First-principles data

compound	symmetry	system	theory	remark	formation energy with Fermi level at valence band top (charge +4) [eV]
In3AlAs4	No. 215	interstitial Ti, an ordered alloy, in the growth that favours it most, with chemical potentials relative to the elements of -1.46 eV for Ti	r²SCAN+rVV10 with HSE06 band edges	a lower state may be missing; an unsure finite-size correction; not checked against measurements	0.68